Simulation summary

According to PBEsol, the perovskite compound KTaO3 (+3% biaxial strain in the (001) film plane, Amm2 symmetry, axes of the pseudocubic cell with a ≤ b) (remark: not checked against measurements) has an average polar displacement of Ta along a of 0.136 Å, a site-averaged Ta polar displacement δ_b of 0.136 Å and an average Ta polar off-centering along c of 0.000 Å.
At the r2SCAN level, scandium-doped tetragonal ZrO2 (space group P42/nmc) with Sc on 6.25% of its cation sites and compensating vacancies on 1.56% of its O sites (polar-phase (001) in-plane lattice, ε_∥ = 0%, this phase in its lowest-energy epitaxial orientation, single quasirandom Zr30Sc2O63 supercell) (remark: not checked against measurements) shows a min(a_pc, b_pc, c_pc) of 5.071 Å, an intermediate edge length of the pseudocubic cell of 5.086 Å and a long-axis lattice parameter of the pseudocubic cell of 5.276 Å.